With rev-vdW-DF2, we obtain for the Nb5Pd2 (1 0 0) surface (space group I4/mmm) (4.9 Å film) (remark: doubtful: it includes the strain energy of another functional's geometry) a surface energy of 2.50 J/m2.
Calculations on the AsHf2P (11-20) surface (space group P6_3/mmc) (3.7 Å film) with PET-MAD-S 1.6 (machine-learned potential) yield a surface energy of 1.58 J/m2.
Calculations on the (110) surface of Nb2CrRuN2 (space group P4mm) (6.4 Å film) with DFT (PBEsol) yield a surface energy of 2.10 J/m2.
With r²SCAN+D4+SOC, we obtain for the Sb5Se8 (0 0 1) surface (space group F-43m) (11.7 Å film) (remark: doubtful: it includes the strain energy of another functional's geometry) a surface energy of 0.19 J/m2.
With PET-OMAD-S (machine-learned potential), we obtain for the (110) surface of BaInP (space group P4/nmm) (9.6 Å film) a surface energy of 0.27 J/m2.
With HSE12s, we obtain for the (0 1 0) surface plane of K2Se5 (dipotassium pentaselenide) (space group C2/m) (12.4 Å film) (remark: doubtful: it includes the strain energy of another functional's geometry) a surface energy of 0.23 J/m2.
With DFT (LDA), we obtain for the Fe4NiPt4 (1 0 0) surface (space group I4/mmm) (16.1 Å film) (remark: doubtful: it includes the strain energy of another functional's geometry) a surface energy of 3.02 J/m2.
Calculations on the (100) surface of AlBAs2 (space group P-4m2) (5.5 Å film) with r²SCAN+D3(BJ)-ATM yield a surface energy of 1.12 J/m2.
In the lab, Ni (Fm-3m) shows a mean surface energy of 1.9 J/m² (at high temperature, weighted wire creep). Calculations on the (111) surface of Ni (space group Fm-3m) (12.0 Å film) with CHGNet 0.3.0 (machine-learned potential) yield a surface energy of 1.72 J/m2.
With r²SCAN+D4, we obtain for the (010) surface of Mg2AgInS4 (space group Cm) (6.1 Å film) a surface energy of 0.66 J/m2.
Calculations on the C2InNb4Ni (11-20) surface (space group P-6m2) (6.2 Å film) with SG4 (remark: doubtful: it includes the strain energy of another functional's geometry) yield a surface energy of 2.56 J/m2.
With SOGGA, we obtain for the (001) surface of NbAu2 (space group Cmcm) (7.2 Å film) (remark: doubtful: it includes the strain energy of another functional's geometry) a surface energy of 1.47 J/m2.